Crystal & Symmetry & System & Method & Volume [Å³ per atom] \\
\hline
HfNiGeSi & Pm & +1.2% biaxial strain in the (001) plane & PET-OMat-S (machine-learned potential) & 15.9 \\
SnGa2O4 & Ama2 & - & SevenNet-l3i5 (machine-learned potential) & 15.7 \\
CuPt-ordered Ga2SbAs & R3m & - & DFT (LDA) & 25.0 \\
SnPbTe2 & P4/nmm & - & PET-OMAD-S (machine-learned potential) & 32.3 \\
Nb2Se5 & I4/mmm & - & vdW-DF-cx & 39.4 \\
ZrPCl & P3m1 & -0.8% biaxial strain in the (0001) plane & PET-OMat-S+D3(BJ) (machine-learned potential) & 22.5 \\
BaPI & Cc & - & PW91 & 36.9 \\
ordered In0.5Ga0.5N & R3m & +2.25% biaxial strain in the (0001) plane & PET-OMat-S (machine-learned potential) & 14.4 \\